First-principles data

r2SCAN+rVV10 run on bare Ir(111), surface Ir atom (bonded to H and 9 Ir, and to C of the adsorbate; 0.2 Å above the adsorbate-free surface's top heavy atom) beside reacted CH2 (split into CH (on Ir) and H (on Ir)), coverage 0.98 per nm² (remark: other products may be lower) finished: Ir-H bond distance = 1.58 Å, shortest Ir–Ir bond length = 2.70 Å, longest Ir–Ir bond length = 2.87 Å, bond length between surface Ir and adsorbate C = 2.03 Å